DFT results

Q: What does r2SCAN ΔSCF give for an Y(Ga) center in GaP (charge 0, atom: P with 3 Ga at 2.34 Å and 1 Y at 2.63 Å, 2.6 Å from the defect) (remark: such values missed their lab check, which had only other elements; one k-point can split like atoms by about 0.3 eV)?
A: The P 2p BE shift vs. pristine crystal is -0.51 eV, the P 2p BE shift due to initial-state effects, relative to the perfect lattice is -0.62 eV and the final-state term of the P 2p CLS (referenced to the defect-free bulk) is 0.11 eV.